Calculated properties

We ran RPBE on rescaled r2SCAN geometries on the Ir-O pair (Ir on Cu's site and interstitial O) in Cu (Fm-3m) (108-site supercell, 2.08 Å apart, sharing 4 host neighbours, O beside 5 Cu) (remark: not checked against measurements) and found that its binding energy (positive if they attract) is -0.438 eV.